Computed values

When the ligand transfer O* + COF2 → O-COF* + F*, which hands F to a top Sn atom (originally bonded to 5 O) on bare (110) surface of rutile SnO₂ (surface area of 1.29 nm² per cell) is calculated with transition-state theory on ωB97M-V//r2SCAN+rVV10 (remark: not checked against measurements; a barrierless path may exist; a higher saddle may lie on the way; sensitive to the slab's thickness; the saddle covers only a later part of the step), the log10 of the rate constant of crossing the barrier in s⁻¹ (from the adsorbed state, 150 °C) is 2.3, the log10 of the rate constant of crossing the barrier in s⁻¹ (from the adsorbed state, 250 °C) is 4.3 and the log10 of the rate constant of crossing the barrier in s⁻¹ (from the adsorbed state, 350 °C) is 5.6.
We ran transition-state theory on r2SCAN+rVV10 on the reaction SiH2Cl* + H* → SiH2* + HCl(g) (elimination from an adsorbed fragment; the group's Cl leaves with the other site's H) at the two atoms of one dimer (Ge-SiH2Cl and Ge-H) on otherwise H-passivated Ge(001)-2×1 surface (A = 2.56 nm² per surface cell) (remark: not checked against measurements; a lower path may exist) and found that its log10 of the rate constant of crossing the barrier in s⁻¹ (from the start of the path, 300 °C) is -10.1, its log10 of the rate constant of crossing the barrier in s⁻¹ (from the start of the path, 400 °C) is -6.6 and its log10 of the rate constant of crossing the barrier in s⁻¹ (from the start of the path, 500 °C) is -4.0.
When the reaction O-AlH2(NMe3)* + NH3 → O-AlH(NH2)(NMe3)* + H2 (co-reactant's ligand exchange; following O-H* + AlH3(NMe3) → O-AlH2(NMe3)* + H2; the grafted Al is bonded to one O of the surface) on α-cristobalite SiO₂(101) with a single-silanol surface concentration of 4.9 × 10¹⁴ cm⁻² (in-plane supercell area of 1.63 nm²) is calculated with transition-state theory on r2SCAN+rVV10 (remark: this method missed its lab check on barriers; a barrierless path may exist), the log10 of the rate constant of crossing the barrier in s⁻¹ (from the adsorbed state, 300 °C) is 8.4 and the log10 of the rate constant of crossing the barrier in s⁻¹ (from the adsorbed state, 400 °C) is 9.0.
We ran transition-state theory on RPBE//r2SCAN+rVV10 on the reaction WCl5 → WCl4* + Cl* (dissociative adsorption) on bare α-Al2O3(0001) (in-plane supercell area of 1.37 nm²) (remark: r2SCAN+rVV10 missed its lab check on barriers) and found that its log10 of the rate constant of crossing the barrier in s⁻¹ (from the adsorbed state, 100 °C) is -1.5, its log10 of the rate constant of crossing the barrier in s⁻¹ (from the adsorbed state, 200 °C) is 1.4, its log10 of the rate constant of crossing the barrier in s⁻¹ (from the adsorbed state, 300 °C) is 3.3 and its log10 of the rate constant of crossing the barrier in s⁻¹ (from the adsorbed state, 400 °C) is 4.6.
When the reaction PH2C(CH3)3(g) → PHC(CH3)3* + H* (dissociative adsorption; PHC(CH3)3 goes to the Ga atom and H to the Sb atom) at two bonded surface atoms (bare Ga and bare Sb) on bare GaSb(110) (A = 1.58 nm² per surface cell) is calculated with transition-state theory on RPBE//r2SCAN+rVV10 (remark: r2SCAN+rVV10 missed its lab check on barriers), the log10 of the rate constant of crossing the barrier in s⁻¹ (from the adsorbed state, 400 °C) is 2.6.
When the reaction B(C2H5)3(g) + NH2* → NH(B(C2H5)2)* + C2H6(g) (exchange with a surface group; the two bonds swap partners) at a surface Al atom on otherwise H-covered AlN(0001) surface (H on three top atoms in four, a neighbouring Al bears H, 1.00 nm² cell) is calculated with transition-state theory on rev-vdW-DF2//r2SCAN+rVV10 (remark: not checked against measurements; the surface rearranged as it relaxed), the log10 of the rate constant of crossing the barrier in s⁻¹ (from the adsorbed state, 1100 °C) is 8.6, the log10 of the rate constant of crossing the barrier in s⁻¹ (from the adsorbed state, 1350 °C) is 9.3 and the log10 of the rate constant of crossing the barrier in s⁻¹ (from the adsorbed state, 1600 °C) is 9.9.
We ran transition-state theory on r2SCAN+rVV10 on the etch step (*N)2(*NH)SiF + HF(g) + HF(g) → (*N)2SiF2 + *NH2 + HF(g) (HF breaking the Si-N back bond (to *NH), with a second HF as the proton's relay) on amorphous Si₃N₄ slab bearing 4.3 NH₂ and 4.3 NH per square nanometer of surface (at the silicon atom that originally has one 1.61 Å Si-F bond and 1.70, 1.78 and 1.82 Å Si-N bonds, losing the 1.70 Å bond, 1.16 nm² per cell) (remark: this method missed its lab check on barriers; a higher saddle may lie on the way; a proton is already shared or passed in the adsorbed state; its edge-sharing tetrahedra may be unusually reactive; one patch of a glass that a learned potential made; one site of one small amorphous model; the path runs on past a lower adduct; the products lie above the transition state; the saddle covers only a later part of the step; the surface is metastable, as it has a lower form) and found that its log10 of the rate constant of crossing the barrier in s⁻¹ (from the adsorbed state, 25 °C) is -27.6, its log10 of the rate constant of crossing the barrier in s⁻¹ (from the adsorbed state, 250 °C) is -10.1 and its log10 of the rate constant of crossing the barrier in s⁻¹ (from the adsorbed state, 600 °C) is -0.6.
We ran transition-state theory on HSE06-D3(BJ)//r2SCAN+rVV10 on the reaction SnH2* → SnH* + H* (decomposition of an adsorbed fragment; the group's H moves to a surface Ge atom that is bonded to its site) bridging neighbouring atoms of two dimers in one row (Ge and Ge) on otherwise clean Si(001)-(2×1) surface whose top layer is Ge (in-plane supercell area of 2.36 nm²) (remark: r2SCAN+rVV10 missed its lab check on barriers; the reference surface relaxed to a lower form) and found that its log10 of the rate constant of crossing the barrier in s⁻¹ (400 °C) is 8.5, its log10 of the rate constant of crossing the barrier in s⁻¹ (600 °C) is 9.5, its log10 of the rate constant of crossing the barrier in s⁻¹ (800 °C) is 10.1 and its log10 of the rate constant of crossing the barrier in s⁻¹ (1000 °C) is 10.5.
When the reaction CH3* + H* → CH4(g) (recombinative desorption) at two bonded surface atoms (Al-CH3 and As-H) on otherwise unpassivated GaAs(110) surface (A = 1.35 nm² per surface cell) is calculated with transition-state theory on r2SCAN+rVV10 (remark: this method missed its lab check on barriers; a higher saddle may lie on the way), the log10 of the rate constant of crossing the barrier in s⁻¹ (400 °C) is 2.6, the log10 of the rate constant of crossing the barrier in s⁻¹ (550 °C) is 4.5 and the log10 of the rate constant of crossing the barrier in s⁻¹ (700 °C) is 5.8.
We ran transition-state theory on RPBE//r2SCAN+rVV10 on the ligand transfer O* + GeF4 → O-GeF3* + F*, which hands F to a top Zn atom (originally bonded to 3 O) on clean w-ZnO(101̄0) (surface area of 1.34 nm² per cell) (remark: not checked against measurements; a higher saddle may lie on the way; the saddle covers only a later part of the step) and found that its log10 of the rate constant of crossing the barrier in s⁻¹ (from the adsorbed state, 150 °C) is 3.5, its log10 of the rate constant of crossing the barrier in s⁻¹ (from the adsorbed state, 250 °C) is 5.1 and its log10 of the rate constant of crossing the barrier in s⁻¹ (from the adsorbed state, 350 °C) is 6.2.
When the reaction AlMe3 → AlMe2* + Me* (dissociative adsorption) on pristine Ta(110) surface (A = 1.23 nm² per surface cell) is calculated with transition-state theory on rev-vdW-DF2//r2SCAN+rVV10 (remark: r2SCAN+rVV10 missed its lab check on barriers; a barrierless path may exist; a lower path may exist), the log10 of the rate constant of crossing the barrier in s⁻¹ (from the adsorbed state, 100 °C) is 10.6, the log10 of the rate constant of crossing the barrier in s⁻¹ (from the adsorbed state, 200 °C) is 11.1, the log10 of the rate constant of crossing the barrier in s⁻¹ (from the adsorbed state, 300 °C) is 11.4 and the log10 of the rate constant of crossing the barrier in s⁻¹ (from the adsorbed state, 400 °C) is 11.6.
When the reaction O-In(acac)2* + H2O → O-In(OH)(acac)* + Hacac (co-reactant's ligand exchange; following O-H* + In(acac)3 → O-In(acac)2* + Hacac; the grafted In is bonded to one O and two OH of the surface) on hydroxylated β-Ga₂O₃(010) surface (5.8 terminal OH nm⁻², 5.8 bridging OH nm⁻²) (A = 1.37 nm² per surface cell) is calculated with transition-state theory on HSE06-D3(BJ)//r2SCAN+rVV10 (remark: r2SCAN+rVV10 missed its lab check on barriers; a higher saddle may lie on the way; a lower path may exist; the barrier may be largely the molecule's release from another site; the reference surface relaxed to a lower form), the log10 of the rate constant of crossing the barrier in s⁻¹ (from the adsorbed state, 300 °C) is -1.1 and the log10 of the rate constant of crossing the barrier in s⁻¹ (from the adsorbed state, 400 °C) is 1.0.
We ran transition-state theory on HSE06-D3(BJ)//r2SCAN+rVV10 on the reaction O-H* + Ti(NMe2)4 → O-Ti(NMe2)3* + HNMe2 (first ligand exchange) on hydroxylated monoclinic ZrO2(-111), with 2.3 terminal OH, 2.3 bridging OH and 2.3 H2O per nm² (1.33 nm² cell) (remark: r2SCAN+rVV10 missed its lab check on barriers; a barrierless path may exist; a lower path may exist) and found that its log10 of the rate constant of crossing the barrier in s⁻¹ (from the adsorbed state, 100 °C) is 10.7, its log10 of the rate constant of crossing the barrier in s⁻¹ (from the adsorbed state, 200 °C) is 11.0, its log10 of the rate constant of crossing the barrier in s⁻¹ (from the adsorbed state, 300 °C) is 11.3 and its log10 of the rate constant of crossing the barrier in s⁻¹ (from the adsorbed state, 400 °C) is 11.5.
When the reaction ZnEt2 → ZnEt* + Et* (dissociative adsorption) on hexagonal BN monolayer (in-plane supercell area of 1.35 nm²) is calculated with transition-state theory on r2SCAN+rVV10 (remark: this method missed its lab check on barriers), the log10 of the rate constant of crossing the barrier in s⁻¹ (from the adsorbed state, 300 °C) is -0.5 and the log10 of the rate constant of crossing the barrier in s⁻¹ (from the adsorbed state, 400 °C) is 1.3.
When the reaction Cl* + H* → HCl(g) (recombinative desorption) at two bonded surface atoms (Al-Cl and As-H) on otherwise uncovered AlAs(110) (in-plane supercell area of 1.36 nm²) is calculated with transition-state theory on RPBE//r2SCAN+rVV10 (remark: r2SCAN+rVV10 missed its lab check on barriers), the log10 of the rate constant of crossing the barrier in s⁻¹ (400 °C) is 3.0, the log10 of the rate constant of crossing the barrier in s⁻¹ (550 °C) is 4.9 and the log10 of the rate constant of crossing the barrier in s⁻¹ (700 °C) is 6.2.
When the etch step O2(g) → 2 O (each on 1 Ti) (O2 breaking its O-O bond) on clean TiN(100) (surface area of 1.16 nm² per cell) is calculated with transition-state theory on r2SCAN+rVV10 (remark: not checked against measurements), the log10 of the rate constant of crossing the barrier in s⁻¹ (from the adsorbed state, 25 °C) is 9.9, the log10 of the rate constant of crossing the barrier in s⁻¹ (from the adsorbed state, 250 °C) is 11.4 and the log10 of the rate constant of crossing the barrier in s⁻¹ (from the adsorbed state, 600 °C) is 12.2.
When the reaction Ga(CH3)2* → GaCH3* + CH3* (decomposition of an adsorbed fragment; the group's CH3 moves to a surface In atom that is bonded to its site, and its Ga atom bonds to a surface As atom that is two bonds from its site) at two bonded surface atoms (In-CH3 and As-Ga(CH3)2) on otherwise clean InAs(110) (1.57 nm² cell) is calculated with transition-state theory on HSE06-D3(BJ)//r2SCAN+rVV10 (remark: r2SCAN+rVV10 missed its lab check on barriers), the log10 of the rate constant of crossing the barrier in s⁻¹ (400 °C) is 5.0, the log10 of the rate constant of crossing the barrier in s⁻¹ (550 °C) is 6.4 and the log10 of the rate constant of crossing the barrier in s⁻¹ (700 °C) is 7.4.
When the reaction O-H* + WF6 → O-WF5* + HF (first ligand exchange) on hydroxylated m-HfO₂(1̄11) slab carrying 2.3 terminal OH, 2.3 bridging OH and 2.3 H₂O per square nanometre (in-plane supercell area of 1.31 nm²) is calculated with transition-state theory on HSE06-D3(BJ)//r2SCAN+rVV10 (remark: r2SCAN+rVV10 missed its lab check on barriers; a higher saddle may lie on the way; the products lie above the transition state), the log10 of the rate constant of crossing the barrier in s⁻¹ (from the adsorbed state, 100 °C) is -1.0, the log10 of the rate constant of crossing the barrier in s⁻¹ (from the adsorbed state, 200 °C) is 2.0, the log10 of the rate constant of crossing the barrier in s⁻¹ (from the adsorbed state, 300 °C) is 4.0 and the log10 of the rate constant of crossing the barrier in s⁻¹ (from the adsorbed state, 400 °C) is 5.3.
We ran transition-state theory on r2SCAN+rVV10 on the reaction O-ZnMe* + H2O → O-Zn(OH)* + CH4 (co-reactant's ligand exchange; following O-H* + ZnMe2 → O-ZnMe* + CH4; the grafted Zn is bonded to two O of the surface) on a-InGaZnO₄ at a surface coverage of 6.9 OH/nm² (in-plane supercell area of 1.16 nm²) (remark: this method missed its lab check on barriers; a lower path may exist; one patch of a glass that a learned potential made; the barrier may be largely the molecule's release from another site) and found that its log10 of the rate constant of crossing the barrier in s⁻¹ (from the adsorbed state, 400 °C) is 2.9.
When the etch step (*Si)SiF3 + Cl(g) → *Si• + SiClF3(g) (Cl• breaking the last Si-Si back bond; once the site has reacted with 2 F2) on (2×1) Si(100) with F on every dimer atom, one each (surface area of 1.18 nm² per cell) is calculated with transition-state theory on HSE06-D3(BJ)//r2SCAN+rVV10 with a ωB97M-V cluster correction (remark: r2SCAN+rVV10 missed its lab check on barriers; a barrierless path may exist; its electronic state is in doubt; semilocal DFT tends to lower or remove radicals' barriers), the log10 of the rate constant of crossing the barrier in s⁻¹ (from the adsorbed state, 25 °C) is 4.9.
We ran transition-state theory on HSE06-D3(BJ)//r2SCAN+rVV10 on the reaction N-H* + SiH3(NiPr2) → N-SiH3* + HNiPr2 (first ligand exchange) on GaN(101̄0) with NH₂ and H coadsorbed on all surface Ga and N sites, respectively (one per site) (in-plane supercell area of 0.99 nm²) (remark: r2SCAN+rVV10 missed its lab check on barriers; a higher saddle may lie on the way) and found that its log10 of the rate constant of crossing the barrier in s⁻¹ (from the adsorbed state, 100 °C) is 0.5, its log10 of the rate constant of crossing the barrier in s⁻¹ (from the adsorbed state, 200 °C) is 2.8, its log10 of the rate constant of crossing the barrier in s⁻¹ (from the adsorbed state, 300 °C) is 4.3 and its log10 of the rate constant of crossing the barrier in s⁻¹ (from the adsorbed state, 400 °C) is 5.3.
When the reaction NH3 → NH2* + H* (dissociative adsorption) on pristine W(110) surface (A = 1.13 nm² per surface cell) is calculated with transition-state theory on rev-vdW-DF2//r2SCAN+rVV10 (remark: r2SCAN+rVV10 missed its lab check on barriers), the log10 of the rate constant of crossing the barrier in s⁻¹ (from the adsorbed state, 100 °C) is 2.7, the log10 of the rate constant of crossing the barrier in s⁻¹ (from the adsorbed state, 200 °C) is 4.7, the log10 of the rate constant of crossing the barrier in s⁻¹ (from the adsorbed state, 300 °C) is 6.0 and the log10 of the rate constant of crossing the barrier in s⁻¹ (from the adsorbed state, 400 °C) is 6.9.
When the reaction 2 N (adatoms) → N2(g) (desorption of a group V dimer) at two adatoms in neighbouring hollows (bare N and bare N) on clean Al0.25Ga0.75N(0001) with N adatoms (not counting the cost of moving one adatom there from the 2×2 pattern, 1.04 nm² cell) is calculated with transition-state theory on r2SCAN+rVV10 (remark: not checked against measurements; a higher saddle may lie on the way; a spin crossing wasn't calculated; its electronic state is in doubt; one random arrangement of the alloy), the log10 of the rate constant of crossing the barrier in s⁻¹ (700 °C) is 0.7, the log10 of the rate constant of crossing the barrier in s⁻¹ (900 °C) is 2.9 and the log10 of the rate constant of crossing the barrier in s⁻¹ (1100 °C) is 4.5.
We ran transition-state theory on r2SCAN+rVV10 on the etch step *PH2 + *PH → *P + PH3(g) (PH3 forming from PH2 and a neighbouring PH; once the site has reacted with 3 HCl) on clean GaP(110) surface (simulation cell of 1.25 nm²) (remark: not checked against measurements; the initial surface may have a lower form; the products lie above the transition state) and found that its log10 of the rate constant of crossing the barrier in s⁻¹ (25 °C) is -15.7, its log10 of the rate constant of crossing the barrier in s⁻¹ (250 °C) is -2.9 and its log10 of the rate constant of crossing the barrier in s⁻¹ (600 °C) is 4.0.